Calculations on Pd on Si's site in diamond cubic Si (Fd-3m) (charge +1, spin 1/2, about C3v symmetry, nucleus: Si with 3 Si at 2.34 Å and 1 Pd at 2.40 Å, with the most spin) with HSE06 hybrid DFT (remark: the isotropic part lacks core polarization) yield an eigenvalue of A(²⁹Si) closest to zero of -64.0 MHz, a ²⁹Si principal hyperfine coupling constant (intermediate in magnitude) of -64.0 MHz and a largest-magnitude principal value of the ²⁹Si hyperfine tensor of -175 MHz.